Simulation summary

Crystal & Case & Theory & Remark & d_O-Ga [Å] & r(O_surf–Si_ads) [Å] \\
\hline
amorphous InGaZnO4 with 6.9 OH per nm² & surface O atom (bonded to Ga, and to Si of the adsorbate; 0.4 Å above the adsorbate-free surface's top heavy atom) beside the adsorbed product of the step O-H* + SiMe3(NMe2) → O-SiMe3* + HNMe2, coverage 0.86 per nm² & r²SCAN+rVV10 & one small patch, and a learned potential made the glass; the surface is metastable, as it has a lower form; the product may have lower forms & 1.77 & 1.63 \\